DFT results

1. Co₃Se₄O₁₀Cl₂ (C2/m, monoclinic), In_Co (site 1 of 2), 1/6 substitution: r²SCAN+rVV10 theoretical widest DOS gap near the Fermi level EF 0.999 eV, theoretical highest occupied to lowest unoccupied eigenvalue gap 0.000 eV
2. K₅F₄Cl (R-3m, rhombohedral): MN12-SX theoretical widest DOS gap near the Fermi level EF 5.382 eV, theoretical highest occupied to lowest unoccupied eigenvalue gap 5.382 eV
3. BaSc₂ZrO₆ (Pmn2₁, orthorhombic), Y_Ba, 1/4 substitution: SCAN+rVV10 theoretical widest DOS gap near the Fermi level EF 3.574 eV, theoretical highest occupied to lowest unoccupied eigenvalue gap 0.751 eV
4. ordered Sn₀.₂Ge₀.₈Se₀.₈Te₀.₂ (Cm, monoclinic), Teᵢ×, 30 atoms per supercell: r²SCAN0 (remark: doubtful) theoretical widest DOS gap near the Fermi level EF 0.685 eV, theoretical highest occupied to lowest unoccupied eigenvalue gap 0.685 eV
5. In2GaAl3Sb6 (P1), neutral Al vacancy (site 3 of 3), 36-atom cell: r²SCAN+D4 theoretical widest DOS gap near the Fermi level EF 0.686 eV, theoretical highest occupied to lowest unoccupied eigenvalue gap 0.000 eV
6. monoclinic As₂Se₃, Si_As (site 2 of 2), 1/16 substitution: HSE06+D3(BJ) theoretical widest DOS gap near the Fermi level EF 1.048 eV, theoretical highest occupied to lowest unoccupied eigenvalue gap 0.000 eV; vs experiment: undoped As2Se3 (monoclinic, P21/c): optical gap = 2.0 eV (single crystal, 10 K, direct-transition fit to absorption edge)
7. MgCu₂SiSe₄ (Pmn2₁, orthorhombic): DFT-LDA theoretical widest DOS gap near the Fermi level EF 0.682 eV, theoretical highest occupied to lowest unoccupied eigenvalue gap 0.682 eV
8. ZnSnSiO₅ (Amm2, orthorhombic): DD-RSH-CAM theoretical widest DOS gap near the Fermi level EF 4.960 eV, theoretical highest occupied to lowest unoccupied eigenvalue gap 4.960 eV